When a (110)-oriented film of RuZr3O (slab thickness of about 9 Å, indexed in the ordered cell, Zr atoms nearest the surface replaced with Ti) is calculated with r2SCAN meta-GGA, the average DOS within approximately ±0.2 eV of the Fermi level is 0.836 states/eV per atom.
When the (100) surface of TiCuGeSi in P4/nmm (9.0 Å film) is calculated with DFT-LDA, the average DOS within approximately ±0.2 eV of the Fermi level is 0.689 states/eV per atom.